Calculated properties

Calculations on GaTaO$_{4}$ [Pna2$_{1}$, no. 33] with r2SCAN yield a mean atoms-in-molecules (AIM) basin volume for Ga of 7.1 Å^3, a mean atoms-in-molecules (AIM) basin volume for Ta of 9.0 Å^3 and a mean atoms-in-molecules (AIM) basin volume for O of 12.0 Å^3.

Calculations on FrSnSb [P6$_{3}$mc, no. 186] with r2SCAN+rVV10 yield a mean atoms-in-molecules (AIM) basin volume for Fr of 45.1 Å^3, a mean atoms-in-molecules (AIM) basin volume for Sn of 38.2 Å^3 and a mean atoms-in-molecules (AIM) basin volume for Sb of 42.2 Å^3.

With r2SCAN, we obtain for La2RuRh3 [P63/mmc] a mean atoms-in-molecules (AIM) basin volume for La of 19.5 Å^3, a mean atoms-in-molecules (AIM) basin volume for Ru of 18.2 Å^3 and a mean atoms-in-molecules (AIM) basin volume for Rh of 18.4 Å^3.

Calculations on Th$_{2}$S$_{5}$ [Pbcn, no. 60] with r2SCAN yield a mean atoms-in-molecules (AIM) basin volume for Th of 19.5 Å^3 and a mean atoms-in-molecules (AIM) basin volume for S of 22.2 Å^3.